With r2SCAN on r2SCAN+rVV10 geometries, we obtain for a Ta atom (bonded to 5 N, and to 2 Ru of the surface) of intact adsorbed Ta(NMe2)5 on clean Ru(0001) (areal coverage of 0.99 per square nanometer) (remark: at best metastable, as a reacted form is lower) a Bader charge of Ta (ground state) of 2.29 e, a Bader charge of Ta (with the core hole, counting its charge) of 1.82 e and an adsorbate's gain of Bader electrons with the core hole (which overstates the charge transfer) of 1.12.
Calculations on a Ta atom (bonded to 6 N at 2.17 to 2.27 Å and 1 Ta at 2.71 Å; 2.3 Å into the electrode from the electrode's outer plane) in a stack of amorphous Al2O3 between TaN(001) electrodes with 4.8 more O per nm² with DFT (r2SCAN) (remark: one small model of the interface; the stack has a lower, rebuilt form) yield a Bader charge of Ta (ground state) of 1.76 e.
With DFT (r2SCAN), we obtain for a Ta atom (bonded to 4 O at 1.82 to 1.88 Å; 3.7 Å into the amorphous Ta2O5 from the electrode's outer plane) in a stack of amorphous Ta2O5 sandwiched between TiN(001) electrodes with 5.2 additional O atoms/nm² (remark: one small model of the interface) a Bader charge of Ta (ground state) of 2.92 e.
Calculations on a Ta atom (bonded to 6 N at 2.16 to 2.37 Å and 2 Ta at 2.75 to 2.78 Å; 4.3 Å into the electrode from the electrode's outer plane) in a stack of amorphous HfO2 between TaN(001) electrodes with 4.8 more O per nm² with DFT (r2SCAN) (remark: one small model of the interface; the stack has a lower, rebuilt form) yield a Bader charge of Ta (ground state) of 1.71 e.